Computed values

Calculations on the conversion of adsorbed BH$_3$ and adsorbed bromine into adsorbed BH$_2$ and adsorbed HBr on Mo(321) with optB88-vdW//rev-vdW-DF2 (remark: not checked against measurements) yield an energy of reaction with all species adsorbed separately of 2.12 eV.

With RPBE//rev-vdW-DF2, we obtain for the reaction CH2C(C)C(C)CHCHC* → CH2C(C)CCHCHC* + C* on Ru(0001) (remark: not checked against measurements) an energy of reaction with all species adsorbed separately of 0.47 eV.